Computed values

Fe5Sb(PO4)6 (space group P1) was studied in r2SCAN+U, where its magnetization equals 0.079 T.
Fe4Pd5Pt (space group P4/mmm) was studied in DFT-r2SCAN, where its magnetization equals 1.21 T and its electron spin polarisation at ε_F equals -56 %.
Within DFT-r2SCAN, KPtF6 (space group R-3m) is found to have a magnetization of 0.098 T and an electron spin polarisation at ε_F of -100 %.
Within r2SCAN+rVV10, Cr2Te2ICl (space group Pmm2) is found to have a magnetization of 0.43 T and an electron spin polarisation at ε_F of 67 %.
Mn2As (space group Pnma) was studied in DFT-r2SCAN, where its magnetization equals 0.24 T and its electron spin polarisation at ε_F equals 44 %.
Sc8RhAu2 (space group C2/m) was studied in DFT-r2SCAN, where its magnetization equals 0.047 T and its electron spin polarisation at ε_F equals 64 %.
Within DFT-r2SCAN, LaAm2N3 (space group C2/m) is found to have a magnetization of 1.41 T and an electron spin polarisation at ε_F of 98 %.
Within DFT-r2SCAN, KMg(SO4)2 (space group P-1) is found to have a magnetization of 0.071 T.
Within r2SCAN+rVV10, La2As (space group I4/mmm) is found to have a magnetization of 0.10 T and an electron spin polarisation at ε_F of -4 %.
Within DFT-r2SCAN, CaMn4Se8 (space group R-3m) is found to have a magnetization of 0.50 T and an electron spin polarisation at ε_F of 100 %.
Within DFT-r2SCAN, Cs2Pu3O8(TeO3)2 (space group P-1) is found to have a magnetization of 0.057 T.
Within DFT-r2SCAN, Ba4Nb3O12 (space group P63mc) is found to have a magnetization of 0.041 T and an electron spin polarisation at ε_F of -96 %.